Calculated properties

Task: estimate the RPBE//rev-vdW-DF2 result for SiI3N(C(CH3)(NCH3))(CH3)* → Me-amd* + SiI3* on the Si-terminated NiSi2(111) surface (Me-amd: N,N'-dimethylacetamidinate) (remark: only an estimate, as no saddle converged).
Answer: apparent activation barrier, referenced to the gas-phase reactant 1.12 eV

Task: estimate the rev-vdW-DF2 result for BH3(ads) → BH2(ads) + H(ads) on Rh(111) at a B precoverage of 23.8 nm⁻² (supercell area of 1.01 nm²) (remark: this method missed its lab check on clean surfaces' barriers; the layer has a lower arrangement that the search missed; the surface itself rearranges; counts from the reactant's rearranged layer; the top may be too high, as its layer is in a higher form than the reactant's).
Answer: apparent activation barrier, referenced to the gas-phase reactant -1.87 eV and E_TS(covered) − E_TS(clean), both relative to the gas phase 0.72 eV

Q: What does rev-vdW-DF2 give for dissociation of adsorbed SiH3OC(CH3)(CHC(CH3)(O)) into adsorbed SiH2OC(CH3)(CHC(CH3)(O)) and an adsorbed H atom on the Co/Si-terminated (100) surface of CoSi (remark: this method missed its lab check; it probably has a faster way to split)?
A: The apparent activation barrier, referenced to the gas-phase reactant is -2.72 eV.

Task: estimate the optB88-vdW//rev-vdW-DF2 result for the reaction Ru(acac)2(CO)2* → Ru(CH3C(O)CHC(CH2)O)(acac)(CO)2* + H* on Ru(0001) precovered with 7.5 H per nm² (1.59 nm² cell, acac: acetylacetonate) (remark: the same calculation in rev-vdW-DF2 missed its lab check on clean surfaces' barriers; any barrier to entering the layer is left out).
Answer: apparent activation barrier, referenced to the gas-phase reactant -2.34 eV